DFT results

B2 Fe1 Ru1 Sr1 in I-4m2 by PBEsol+DMFT => largest lasting magnetic moment of any d shell in the paramagnetic regime 1.155 Bohr magnetons, highest instantaneous on-site magnetic moment of the d electrons 1.962 Bohr magnetons, m*/m_band 2.728
N2 Ti1 Y1 in C2/m by PBEsol+DMFT => largest lasting magnetic moment of any d shell in the paramagnetic regime 0.089 Bohr magnetons, highest instantaneous on-site magnetic moment of the d electrons 1.369 Bohr magnetons, m*/m_band 1.135